Calculated properties

PBEsol run on GaAl3O6 (Cm), neutral Al vacancy (site 3 of 3), 30-atom cell finished: cell spin magnetic moment = 3 Bohr magnetons, maximum site-projected spin moment = 0.477 Bohr magnetons
PBEsol run on FeCoNi (I4mm), (100) surface, 3.7 Å film finished: surface energy = 2.8 J m-2
PET-OMAD-S (machine-learned potential) run on Cu1 I1 Te2 (P21/c) finished: formation energy from the elements = -0.1 eV atom⁻¹
PBE run on LaAgO2 (P63/mmc), (11-20) surface, 3.8 Å film finished: ⟨dNN⟩ = 2.071 Å, slab thickness d between the centres of the outermost atoms = 1.705 Å, separation of the closest pair of atoms = 2.016 Å